compound & space group & case & functional & remark & result \\
\hline
NiAl & Pm-3m & free-standing 1.29 nm thick (100) film, 9 atomic layers, both faces Al-terminated, with 6.1 O atoms/nm² adsorbed in an ordered layer on the top face & PBEsol on rescaled r²SCAN geometries & not checked against measurements & oxygen adsorption energy ΔE$_{ads}$ per adatom (referenced to ½ O$_{2}$, negative if favorable, without zero-point correction) -3.81 eV \\
fluorine incorporated in place of oxygen in the amorphous InGaZnO$_{4}$ network & - & oxygen position formerly bound to one gallium (1.82 Å) and two indium atoms (2.10, 2.11 Å) & DFT (r2SCAN) & a learned potential made the glass; not checked against measurements; one site in one model; in a larger cell the conduction band may take its electrons; includes a lasting rearrangement of the glass & E$_{CBM}$ - E(+/-) -1.04 eV \\
AlN(0001), with three F for every four top Al atoms & - & Cl atom (bonded to Hf; one of 2 alike) of intact adsorbed HfCl4, coverage 1.00 per nm² & r²SCAN ΔSCF on r²SCAN+rVV10 geometries & its lab check passed, but had no case like this; the slab has an unscreened polarization field; the slab's own field lowers the top's lines by roughly 0.55 eV against the substrate's; a bond of the surface opens & Cl 2p3/2 core-level binding energy (CLBE, from the surface's pre-adsorption vacuum level, aligned to one measured peak) 204.81 eV \\
gas-phase dissociation AlMe(SMe) → AlMe + SMe & - & - & CCSD(T)//ωB97X-D3(BJ) & not checked against measurements & bond dissociation energy (BDE) at 0 K 2.28 eV \\
titanium atom replacing selenium in a free-standing 1T-PtSe$_{2}$ monolayer & - & - & rev-vdW-DF2 & depends on the cell's size; the same atoms are lower as another defect; a lower bound, as the guest's own compounds aren't counted; not checked against measurements & E^f[D^0] at the Pt-rich limit, with hcp Ti as the Ti reservoir 0.26 eV; E^f[D^0] at the Se-rich limit, with hcp Ti as the Ti reservoir 0.70 eV \\
the reaction Al(N(CH3)2)(CH3)* → Al(N(CH3)2)* + CH3* on W(110) & - & - & RPBE//rev-vdW-DF2 & this method puts whole depositions too far uphill & reaction energy relative to isolated adsorbed species, without coadsorbate interactions 0.16 eV \\
breakup of the free negative ion FeCl$_{2}$(CO)$_{4}$⁻ into FeCl(CO)$_{4}$ and Cl⁻ fragments & - & - & ωB97M-V//ωB97X-D3(BJ) & not checked against measurements; far from the other functionals & dissociation energy at 0 K 1.21 eV \\
bare α-Fe2O3(01-12) & - & reaction Fe* + HCOOH(g) → Fe(HCOO)* + H* (on O) at a top Fe atom (originally bonded to 5 O), 1.35 nm² cell & ωB97M-V//r²SCAN+rVV10 & not checked against measurements & ΔE$_{uptake}$ of the ligand -2.48 eV \\
ferroelectric orthorhombic HfO$_{2}$ & - & gold substituting for hafnium (Au$_{Hf}$) & hybrid DFT (HSE06) & - & most positive thermodynamically stable charge state 1 e; lowest stable charge state q -3 e \\
dissociative (e,2e) reaction of gas-phase MoH$_{6}$ leading to neutral MoH$_{5}$ and the H⁺ ion & - & - & r²SCAN-D4//ωB97X-D3(BJ) & not checked against measurements & 0 K thermochemical threshold energy 16.15 eV \\
free-standing Hf$_{0.5}$Zr$_{0.5}$O$_{2}$ slab (parent phase: polar orthorhombic Pca21, orientation: (001), cation layers: 6) & - & 1 × (H⁺ attached to the negative side, Cl⁻ to the positive side) per 26 Å² cell, Hf and Zr occupying alternate planes, polar along c & r²SCAN+rVV10 & not checked against measurements & ⟨d$_{M}$–Cl⟩ for μ_2-Cl at the positive polar surface 2.68 angstrom; average net atomic charge (Bader) of chlorine with 2 cation neighbors at the polarization's positive face -0.71 e; ⟨d$_{M}$–O⟩ for μ_2-O at the positive polar surface 1.99 angstrom; average net atomic charge (Bader) of oxygen with 2 cation neighbors at the polarization's positive face -1.27 e; ⟨d$_{M}$–O⟩ for μ_3-O at the positive polar surface 2.12 angstrom; average net atomic charge (Bader) of oxygen with 3 cation neighbors at the polarization's positive face -1.26 e \\
one Ru adatom on free-standing monolayer 1H-MoS$_{2}$ with two S vacancies, one per face at the closest possible separation, under 4% biaxial tensile strain & - & - & HSE06+rVV10 on r²SCAN+rVV10 geometries & not checked against measurements; assumes that the spin changes freely; leaving the opening costs more & through-plane migration barrier across the sheet from the landing site 0.87 eV; penetration barrier through the sheet from the most stable site 0.70 eV \\